First-principles data

| Formula | Symmetry | Method | Mixing energy relative to Si and Ge in the P63/mmc structure [meV/atom] |
|---|---|---|---|
| SiGe | Cmc21, #36 | PBEsol | 13.77 |
| Si7Ge | Cm, #8 | PBEsol | 4.264 |